We ran HSE06@PBE on Ge7Si (#12) and found that its calculated widest gap near the Fermi level is 0.709 eV and its calculated gap between filled and empty levels is 0.709 eV.